DFT results

At the DFT-HSE06 level, ordered ZrFe4Si0.5Ge1.5 (space group #38) (remark: doubtful) shows a ΔH_f of -0.28 eV/atom. At the PET-OMat-S (machine-learned potential) level, Cu2AgPt (space group #166) shows a ΔH_f of -0.02 eV/atom. At the PET-MAD-S 1.6 (machine-learned potential) level, Zn9Mg2Ca (space group #12) shows a ΔH_f of -0.24 eV/atom. According to DFT-PBEsol, VNb3Sr5O15 (space group #156) has a ΔH_f of -3.00 eV/atom. According to DFT-HSE06, MgZrO3 (space group R-3) has a ΔH_f of -3.21 eV/atom. At the HSE06+D3(BJ) level, BiSbSe3 (space group #31) (remark: doubtful: it includes the strain energy of another functional's geometry) shows a ΔH_f of -0.33 eV/atom. According to LAK, a sheet of ordered Mg0.5Zn0.5Sn3O4 (remark: doubtful: it includes the strain energy of another functional's geometry) has a ΔH_f of -1.55 eV/atom. According to MS-PBEl, GaZnNi (space group #131) (remark: doubtful: it includes the strain energy of another functional's geometry) has a ΔH_f of -0.28 eV/atom. At the DFT-PBEsol level, MoTa2 (space group #12) shows a ΔH_f of -0.13 eV/atom. At the DFT-PBEsol level, MgZn5STe4Se (space group Pm) shows a ΔH_f of -0.55 eV/atom. At the PET-OMat-S (machine-learned potential) level, AlAg7 (space group #139) shows a ΔH_f of -0.04 eV/atom. At the DFT-HSE06 level, NbZrHf2N3 (space group #160) (remark: doubtful: it includes the strain energy of another functional's geometry) shows a ΔH_f of -1.34 eV/atom.